Crystal; Symmetry; Case; Theory; Remark; Result
Nb; Im-3m; Co hopping between interstitial positions; optB86b-vdW on r²SCAN geometries; "not checked against measurements; activation energies built on it missed their lab check"; 3D migration barrier 0.05 eV
Al3Hf; I4/mmm; Al–Hf vacancy pair, D0₂₂ phase; RPBE; the same calculation in r2SCAN missed its lab check on diffusion in compounds; "E_m in the basal plane 1.28 eV; activation energy for diffusion in the basal plane (formation + migration), stoichiometric crystal at 300 °C 4.72 eV"
the Ni vacancy on Si-terminated MnP-type NiSi(101); -; top atoms shifted to the lowest form found in the cut's own cell; r²SCAN; "this method missed its lab check on pure metals' adatoms; a lower path may exist; may depend on the cell's size; this form of the face wouldn't be stable in equilibrium"; "activation energy for migration along [010] 1.89 eV; migration barrier across [010] 2.42 eV"
the Si adatom on Si-terminated C49 HfSi2(021); -; ideal cut; RPBE; "the same calculation in r2SCAN missed its lab check on pure metals' adatoms; a lower path may exist; another, rearranged cut of this plane is lower; this ideal face wouldn't be stable in equilibrium"; migration barrier across [100] 1.26 eV
IrO2; P42/mnm; W hopping between interstitial positions; PBEsol on r²SCAN geometries; not checked against measurements; "diffusion barrier along [001] 0.89 eV; 3D migration barrier 1.17 eV; formation energy of the highest transition state for W migration, referenced to bulk W 3.75 eV; relative energy of the true interstitial configuration, referenced to the most stable configuration with the atom on a host site 0.13 eV; E_m for the direct interstitial mechanism, solute never residing on a host site 0.75 eV"
diffusion of the Al vacancy along the coincidence interface of NiAl(110) with Si-terminated 3C-SiC(111); -; 10:14 supercell match, relative rotation 10.9°, with the strain (1.4% and -0.6%) applied to SiC; r²SCAN; "this method missed its lab check; an idealized interface"; "migration energy barrier in the [001] direction 1.96 eV; migration energy barrier in the [1-10] direction 1.79 eV; lowest-direction migration energy relative to bulk -0.20 eV; migration barrier in the easiest direction minus the bulk's, plus the segregation energy -0.76 eV"
ZrN; Fm-3m; Cu migration by the vacancy mechanism, on Zr's site, paired with a vacancy of Zr; r²SCAN; "not checked against measurements; activation energies built on it missed their lab check"; "3D migration barrier 3.09 eV; energy of the highest solute–vacancy exchange transition state above the lowest-energy solute–vacancy pair 3.09 eV"
Ti; P63/mmc; migration of the Ti vacancy, native-atom diffusion, not impurity diffusion; PBEsol on r²SCAN geometries; not checked against measurements; 3D migration barrier 0.55 eV
diffusion of the Al interstitial or interstitialcy along the Σ19 (331)[1-10] symmetric tilt grain boundary in diamond-cubic Si; -; charge +1; r²SCAN; "not checked against measurements; no finite-size charge correction"; "migration energy barrier in the [1-10] direction 0.62 eV; migration energy barrier in the [11-6] direction 1.92 eV"
diffusion of the interstitial H in bulk CsCl-type RuAl; -; -; r²SCAN; not checked against measurements; activation energy for migration 0.20 eV
Ni adatom on Ni-terminated δ-Ni2Si(100); -; lowest-energy termination, no surface reconstruction; r²SCAN; this method missed its lab check on pure metals' adatoms; "activation energy for migration along [010] 1.10 eV; effective diffusion barrier along [010], formation energy plus migration barrier, stoichiometric crystal at 300 °C 1.49 eV; energy barrier for migration parallel to [010] from the lowest metastable minimum on the path 0.53 eV"
W2C; P-31m; Ag hopping between interstitial positions; r²SCAN; not checked against measurements; "E_m in the (001) plane 1.56 eV; E_m (3D), upper bound 3.40 eV; formation energy of the highest transition state for Ag migration, referenced to bulk Ag 7.67 eV"